Within r2SCAN, SrLaCu2Ge12 [I4/mmm, tetragonal] (biaxially strained by -1% in the (100) plane) is found to have a density of states within about 0.4 eV of the Fermi energy of 0.370 states/eV per atom, an E(ε) − E(0) of 1.034 meV per atom and a mean in-plane normal stress in the tension-positive convention of -0.626 GPa.
Within SG4, Ni2Pd2Au3In2 [P-1, triclinic] (43% unlike-species pairs, P-1 ordering) is found to have a density of states within about 0.4 eV of the Fermi energy of 0.505 states/eV per atom.
Within HSE06, MnNi2In3 [P4/mmm, tetragonal] is found to have a density of states within about 0.4 eV of the Fermi energy of 0.296 states/eV per atom and a largest single-site spin moment (m_max) of 4.383 μ_B.
PtTe2 (platinum ditelluride) [Pnma, orthorhombic] was studied in r2SCAN+D3(BJ), where its density of states within about 0.4 eV of the Fermi energy equals 0.377 states/eV per atom and its energy relative to the 1T phase equals 64.16 meV per atom.
Within PBEsol, SrMg2AlGe [I4mm, tetragonal] (lattice fixed to that of SrMg2SnGe) (remark: doubtful: the average over energy may be far from the value at the Fermi level itself, and can even change the other way) is found to have a density of states within about 0.4 eV of the Fermi energy of 0.357 states/eV per atom.
Within LDA (VWN), RuCoNi2Si8 [R-3m, rhombohedral] (at a pressure of 12 GPa) is found to have a density of states within about 0.4 eV of the Fermi energy of 0.246 states/eV per atom.
Within HSE06, Ca5Pt2Sn [I4/mcm, tetragonal] (lattice fixed to that of Sr5Pt2Sn) is found to have a density of states within about 0.4 eV of the Fermi energy of 0.427 states/eV per atom.
Ti4Mn3Fe [I4/mmm, tetragonal] (+0.8% strain applied along the [001] axis) was studied in PBEsol, where its density of states within about 0.4 eV of the Fermi energy equals 1.064 states/eV per atom, its E(ε) − E(0) equals 0.817 meV per atom and its applied uniaxial stress (σ > 0 for tension) equals 2.517 GPa.